Simulation summary

CoNiZnGe in F-43m, (1 1 0) slab, t_film = 6.0 Å by DFT-HSE06 (remark: doubtful) => density of states within about 0.2 eV of the Fermi level 0.368 states/eV per atom, spin polarisation near the Fermi level 6.77 %
Sc2NiAl4Ge2 in I4/mmm, (0 0 1) slab, t_film = 9.3 Å by DFT-PBEsol => density of states within about 0.2 eV of the Fermi level 0.575 states/eV per atom
VW3 in Fm-3m, (1 1 0) slab, t_film = 6.6 Å by mBEEF (remark: doubtful) => density of states within about 0.2 eV of the Fermi level 0.979 states/eV per atom
Hf3Zr6N in Cmc21, (010) surface, 8.4 Å film by HSE03 => density of states within about 0.2 eV of the Fermi level 0.775 states/eV per atom
AuSnSb in Pbca, (0 0 1) slab, t_film = 19.7 Å by DFT-PBEsol => density of states within about 0.2 eV of the Fermi level 0.373 states/eV per atom
In6GaSn2 in C2/m, (100) surface, 12.4 Å film by DFT-HSE06 (remark: doubtful) => density of states within about 0.2 eV of the Fermi level 0.402 states/eV per atom
Ta3Ru4Al in R-3m, (11-20) surface, 8.7 Å film by r2SCAN+rVV10 => density of states within about 0.2 eV of the Fermi level 0.489 states/eV per atom
CoCu5Al in R3m, (11-20) slab, t_film = 6.4 Å by r2SCAN+rVV10 => density of states within about 0.2 eV of the Fermi level 0.384 states/eV per atom, spin polarisation near the Fermi level -17.59 %, largest spin moment on one atom 2.096 μB
Sr2PdCuAs4 in Amm2, (0 1 0) slab, t_film = 11.0 Å by vdW-DF-cx (remark: doubtful) => density of states within about 0.2 eV of the Fermi level 0.501 states/eV per atom
TiWSi4 in C2/m, (1 0 0) slab, t_film = 13.6 Å by DFT-r2SCAN => density of states within about 0.2 eV of the Fermi level 0.481 states/eV per atom
Y2Cu2Ga in Immm by DFT-PBEsol => density of states within about 0.2 eV of the Fermi level 0.792 states/eV per atom, shear modulus (Hill average) 32.80 GPa, Young's modulus (Hill average) 87.45 GPa, Poisson's ratio (Hill average) 0.333, longitudinal speed of sound in a polycrystal 4.475 km/s, transverse speed of sound in a polycrystal 2.239 km/s
TaMoN2 in P-3m1 by DFT-PBEsol => density of states within about 0.2 eV of the Fermi level 0.383 states/eV per atom, mean Fermi velocity 6.279 10⁵ m/s, shear modulus (Hill average) 229.5 GPa, Young's modulus (Hill average) 569.3 GPa, elastic constant C11 582.9 GPa, elastic constant C12 245.6 GPa
CoAlGe in P4/nmm by rVV10+SOC => density of states within about 0.2 eV of the Fermi level 0.400 states/eV per atom, largest spin moment on one atom 0.479 μB, largest orbital moment on one atom, in size 0.004 μB
La2AsSe in P4/mmm by optB88-vdW => density of states within about 0.2 eV of the Fermi level 0.350 states/eV per atom, mean Fermi velocity 7.350 10⁵ m/s
VMoRu in P4/nmm by DFT-HSE06 => density of states within about 0.2 eV of the Fermi level 0.477 states/eV per atom
Y2GeAs, (010)-cut slab, thickness ≈ 11 Å, indices referred to the ordered cell, Lu substituted for the outermost Y by DFT-r2SCAN => density of states within about 0.2 eV of the Fermi level 0.370 states/eV per atom
Ta2CoSi2 in C2/m, (1 0 0) slab, t_film = 16.8 Å by optPBE-vdW => density of states within about 0.2 eV of the Fermi level 0.601 states/eV per atom
Ta3WMo2, (100) film, about 9 Å thick (on the ordered crystal's own axes), with Ru for the outermost Mo by TM (remark: doubtful) => density of states within about 0.2 eV of the Fermi level 0.797 states/eV per atom
VTe3 in P2_1/m, nanosheet, 2-layer-thick film by rev-vdW-DF2 => density of states within about 0.2 eV of the Fermi level 0.633 states/eV per atom, spin polarisation near the Fermi level 29.16 %, largest spin moment on one atom 0.619 μB
BaMg, (101)-cut slab, ≈12 Å thick, Ba → La substitution at the outermost Ba sites by DFT-HSE06 => density of states within about 0.2 eV of the Fermi level 0.894 states/eV per atom
Y3ScAg2 in P4/mmm, (1 1 0) slab, t_film = 10.1 Å by DFT (LDA) => density of states within about 0.2 eV of the Fermi level 1.111 states/eV per atom
ordered Ta0.375Nb0.625 in P4/mmm, (1 1 0) slab, t_film = 4.6 Å by DFT-r2SCAN => density of states within about 0.2 eV of the Fermi level 1.024 states/eV per atom
Fe4Pd4Ni in I4/mmm by r2SCAN+rVV10 => density of states within about 0.2 eV of the Fermi level 0.797 states/eV per atom, spin polarisation near the Fermi level -68.44 %, largest spin moment on one atom 3.227 μB
AuZn5 in P-62m, (10-10) slab, t_film = 12.4 Å by DFT-PBEsol => density of states within about 0.2 eV of the Fermi level 0.244 states/eV per atom